A Si atom (bonded to 3 O at 1.63 to 1.71 Å; 1.5 Å from the defect's centre; 1.1 Å into the amorphous SiO2 from the SiO2/HfO2 interface nearest the channel's upper face) at an O vacancy (charge 0; 0.6 Å into the amorphous SiO2 from the SiO2/HfO2 interface nearest the channel's upper face) in a stack of HfO2/SiO2 on Si(110) was studied in HSE06 (remark: one small model of the interface), where its silicon partial atomic charge (IAO scheme, ground state) equals 1.03 e.
Within PBEsol on r2SCAN geometries, yttrium impurity atoms dissolved in W [Pm$\bar{3}$n] (remark: the same calculation in r2SCAN missed its lab check on differences between solutes) is found to have an activation energy for vacancy-mediated diffusion at equilibrium, referenced to the most stable site of 5.84 eV.
Within r2SCAN, an O atom (bonded to 4 Zn; 3.71 Å from the defect) at interstitial H (charge -1; as H on metal; nearest metals Zn at 1.5 Å, Zn at 1.8 Å, Zn at 2.1 Å, Zn at 2.7 Å and Zn at 3.1 Å) in amorphous indium zinc oxide with an atomic In:Zn ratio of 1:3 (remark: not checked against measurements; a learned potential made the glass; usually not the lowest form at this charge; without the cell's charged background, about 0.2 eV higher per unit of positive charge; with the core hole its sign may differ) is found to have an initial-state oxygen 1s core-electron binding energy minus its mean value in the film without defects of -0.04 eV and an O 1s binding energy shift without final-state effects, relative to the same atom in the absence of the defect of -0.07 eV.
Within r2SCAN+rVV10//rev-vdW-DF2, the reaction cyclo[CCCHCHCCHCHCH]* → CHCHCCCHCHCCH* on Rh(100) (remark: not checked against measurements) is found to have a reaction energy for separately adsorbed reactants and products of -1.11 eV.
an As vacancy near the Al$_2$O$_3$/Ga-terminated GaAs(001) interface (d = 7.6 Å from interface 1 on the GaAs side, upper GaAs (001) face with cation termination contacting Al$_2$O$_3$, 4×Ga coordination) was studied in HSE06 (remark: one site in one model; the defect moves or rebonds away from this site; not converged with the cell's size; this method missed its lab check; includes rebonding), where its ΔQ = (Σ m$_i$ ΔR_i²)^½ between charge states -1 and -3 equals 22.0 amu^½ Å.
Within r2SCAN with a full core hole, an O atom (neighbours In at 2.03 Å (which has 6 O), In at 2.05 Å (6 O), In at 2.10 Å (6 O)) in a-InGaZnO (In:Ga:Zn = 3:1:1) (quenched structure 8, no defects, broadening of 1 eV, energy axis shifted so the ZnO peak matches experiment) (remark: such values missed their lab check; a learned potential made the glass) is found to have an oxygen K-edge XAS onset (0.25 Mb cross-section threshold) of 531.48 eV, a normalized first moment of the O K-edge XAS spectrum over 528–548 eV of 538.56 eV, an O K-edge XANES peak energy (peak 1 of 4) of 532.9 eV, a position of the 2nd of 4 oxygen K-edge absorption peaks of 535.2 eV, an O K-edge XANES peak position (peak 3 of 4) of 538.1 eV and an O K-edge XANES peak energy (peak 4 of 4) of 540.5 eV.
Within HSE06, Ga on Mg's site next to a vacancy of Mg in MgO [Fm-3m] (charge +1, spin 1, about C2v symmetry, nucleus: O with 5 Mg at 2.02 to 2.06 Å, 3.06 Å from the atom with the most spin, mean of 2 alike) is found to have a p-projected spin magnetization within the atom's PAW sphere of 0.053 electrons.
Al$_2$O$_3$/Si(001) interface with a nearby oxygen vacancy (Si(001)/a-Al$_2$O$_3$, lower interface (#2), 5.3 Å into the Al$_2$O$_3$, bonded to 3 Al) was studied in HSE06 (remark: one site in one model; one charge is only metastable; includes a wider rearrangement of the stack; not converged with the cell's size; a lower structure may be missing; this method missed its lab check), where its defect level (+2/+1) above E$_V$ of silicon equals 1.31 eV, its (+2/+1) charge transition level below the CBM of Si equals -0.18 eV, its defect level (+2/+1) above E$_V$ of a-Al$_2$O$_3$ equals 4.31 eV and its (+2/+1) charge transition level below the CBM of amorphous Al$_2$O$_3$ equals 1.12 eV.
H interstitial in amorphous Sn-Zn-O (Sn:Zn = 1:2) (charge state +1, H forms a hydroxyl on an O with three Zn neighbours (2.00, 2.00, 2.09 Å), nearest other O 1.64 Å from H) was studied in r2SCAN (remark: a learned potential made the glass; this method's wavenumbers just missed their lab check), where its ν_O-H (harmonic) equals 3022 cm-1, its bond length d(O-H) equals 1.001 angstrom and its Q$_B$(H) equals 0.61 e.
C on Si's site next to F on C's site in 4H-SiC [P63mc] (on the hexagonal site of Si and the quasi-cubic site of C, net spin 1 μB at charge +2 and 0 μB at charge +1) was studied in HISS (remark: may be a broken-symmetry spin state; such values missed their lab check), where its Franck–Condon shift d$_{FC}$ in charge state +2, from the geometry of charge state +1 equals 0.75 eV and its Franck–Condon shift d$_{FC}$ in charge state +1, from the geometry of charge state +2 equals 0.54 eV.
an ordinary Ge-Ge bond near the interface between GeO$_2$ and Ge(001) (model 2) (0.0 Å into the Ge from interface 1, at a site bonded to 3 Ge + 1 O) was studied in HSE06 (remark: one site in one model), where its net spin magnetic moment in charge state 0 equals 0.00 μ_B and its shortest distance across the site, Ge-Ge (charge state 0) equals 2.54 Å.
the elementary step Si$_2$H$_6$* → SiH$_3$SiH$_2$* + H* on the Si termination of Mo$_3$Si(110) at 5.9 nm⁻² I precoverage (periodic surface cell of 1.35 square nanometres) was studied in optB88-vdW//rev-vdW-DF2 (remark: the same calculation in rev-vdW-DF2 missed its lab check on clean surfaces' barriers; getting through the layer probably has a higher barrier), where its reverse E$_a$ relative to isolated adsorbed products equals 0.28 eV and its apparent activation energy relative to the gas-phase reactant equals 0.32 eV.
Within r2SCAN, a pair made of substitutional Ga on the Ge site and substitutional Sb on the Ge site ($\mathrm{Ga_{Ge}}$–$\mathrm{Sb_{Ge}}$) in rutile GeO$_2$ [P4$_2$/mnm] (most stable geometry for each charge state) (remark: not checked against measurements) is found to have a relaxation volume of the defect with charge 0 of 9.0 Å³, a slope of the defect formation energy versus biaxial strain in the (001) plane (tensile positive) for charge state 0 of -142 meV/% and a dE_f/dε (uniaxial stress ∥ [100], tensile ε > 0, q = 0) of -38 meV/%.
Within ωB97M-V/SMD//B3LYP-D4 with no outer waters, aqueous [Mn(C4H3O6)(H2O)3]⁻ (octahedral, sextet, ligand bound by 1 alcohol O and 2 carboxyl O, protonated at alcohol O; ligand, in any protonation state: L-tartrate) is found to have a Mn–O Wiberg bond order to the ligand's alcohol group of 0.27, a ligand carboxyl O–Mn Wiberg bond order of 0.16 and a WBI(Mn–OH₂) of 0.13.
An O atom (bonded to 2 Si at 1.65 to 1.66 Å with an angle of 139°; 2.6 Å from the defect's centre; 2.9 Å into the amorphous SiO2 from the Si0.5Ge0.5/SiO2 interface at the channel's upper face) at an O vacancy (charge 0; 2.3 Å into the amorphous SiO2 from the Si0.5Ge0.5/SiO2 interface at the channel's upper face) in a stack of HfO2/SiO2 on Si0.5Ge0.5(001) strained to Si was studied in PBEsol ΔSCF on HSE06 geometries (remark: atoms' shifts narrowly missed their lab check; one small model of the interface; the alloy is an ordered stand-in), where its O 1s core-level shift relative to the mean binding energy inside the defect-free amorphous SiO$_2$ on the channel's upper face equals -0.40 eV, its initial-state ΔE$_B$ of O 1s relative to the mean line in amorphous SiO$_2$ on the channel's upper surface without the defect equals -0.11 eV and its screening contribution to the O 1s CLS vs. the mean line in defect-free amorphous SiO$_2$ on the upper face of the channel equals -0.29 eV.
Within PBEsol on HSE06 geometries, Rh on Hf's site in HfZrO4 [Pc] (polar orthorhombic phase, Hf and Zr in alternate (001) planes, charge +1, spin 1, about C1 symmetry, nucleus: Zr with 7 O at 2.03 to 2.33 Å, 3.4 Å from the atom with the most spin) (remark: hardly checked against measurements for such a metal; the isotropic part is numerically unsure by about 3 MHz; the isotropic part lacks core polarization) is found to have a ⁹¹Zr isotropic hyperfine coupling constant of -6.87 MHz.